Calculated properties

r2SCAN+rVV10 predicts that SbO(PO4) (C2/c) has a net magnetic moment μ of 0.00 μ_B/atom.
r2SCAN meta-GGA predicts that HfTa7Nb8C16 (No. 2) has a net magnetic moment μ of 0.00 μ_B/atom.
r2SCAN meta-GGA predicts that Ag2Au3 (P4/m) has a net magnetic moment μ of 0.00 μ_B/atom.
r2SCAN meta-GGA gives Sr2TeF2 (I4/mmm) a net magnetic moment μ of 0.00 μ_B/atom.
r2SCAN meta-GGA gives CaRhIn (No. 62) a net magnetic moment μ of 0.00 μ_B/atom.
r2SCAN meta-GGA predicts that La9Ni2In3 (P-3m1) has a net magnetic moment μ of 0.00 μ_B/atom.
r2SCAN meta-GGA gives HfZrRu2 (No. 225) a net magnetic moment μ of 0.00 μ_B/atom.
r2SCAN meta-GGA predicts that LaMgRu (No. 12) has a net magnetic moment μ of 0.00 μ_B/atom.
HSE06 hybrid DFT gives CuIn3P2Te2 (No. 115) a net magnetic moment μ of 0.00 μ_B/atom.
r2SCAN meta-GGA gives In3PS2 (No. 71) a net magnetic moment μ of 0.00 μ_B/atom.
r2SCAN+rVV10 predicts that CsY3Cu2Te6 (No. 12) has a net magnetic moment μ of 0.00 μ_B/atom.
r2SCAN+rVV10 gives Zr2Sn (I4/mcm) a net magnetic moment μ of 0.00 μ_B/atom.
r2SCAN+rVV10 predicts that Cs4HfSe4 (I-42m) has a net magnetic moment μ of 0.00 μ_B/atom.
r2SCAN+rVV10 gives Li2Tl2SnTe4 (Ibam) a net magnetic moment μ of 0.00 μ_B/atom.
r2SCAN meta-GGA gives Cs2RbYCl6 (No. 225) a net magnetic moment μ of 0.00 μ_B/atom.
r2SCAN meta-GGA gives Hf6CN2 (No. 162) a net magnetic moment μ of 0.10 μ_B/atom.
r2SCAN meta-GGA gives HoNiGa2 (No. 63) (remark: 4f moments left out) a net magnetic moment μ of 0.00 μ_B/atom.
r2SCAN meta-GGA predicts that Gd2ZrO5 (No. 14) (remark: the magnetic order is undecided) has a net magnetic moment μ of 0.00 μ_B/atom.
r2SCAN+rVV10 gives MgCuAs (No. 62) a net magnetic moment μ of 0.00 μ_B/atom.
r2SCAN meta-GGA gives Tb2Ni12Ge7 (No. 174) (remark: 4f moments left out) a net magnetic moment μ of 0.00 μ_B/atom.
r2SCAN meta-GGA predicts that InS (No. 58) has a net magnetic moment μ of 0.00 μ_B/atom.
r2SCAN meta-GGA predicts that Ba12NiRu3O28 (No. 1) (remark: the magnetic order is undecided) has a net magnetic moment μ of 0.09 μ_B/atom.
r2SCAN meta-GGA predicts that Sc3OsO (No. 63) has a net magnetic moment μ of 0.00 μ_B/atom.
r2SCAN meta-GGA gives Ca11Cd(O2)6F12 (No. 1) a net magnetic moment μ of 0.00 μ_B/atom.